Computed values

HSE06+D3(BJ) gives TaMoS4 (Pmma, no. 51) a V/N of 17.5 Å^3/atom.
MACE-MPA-0 (machine-learned potential) gives ScNi2Pt2Au (Imm2, no. 44) a V/N of 15.4 Å^3/atom.